Compound & Case & Method & Remark & Estimated final outward KE of ejected H following a recoil of 3.88 eV [eV] & Estimated final outward KE of ejected H following a recoil of 5.386 eV [eV] \\
\hline
Si(111):H (1 H per top Si) + 2.6 HF/nm² & recoil ejection of H from the surface, H atom 1.44 Å below the topmost atom, with 1 H-Si bond to the surface, recoil along the outward surface normal, 1.15 nm² cell, 0 K & r2SCAN molecular dynamics & not checked against measurements & 0.11 & 1.67 \\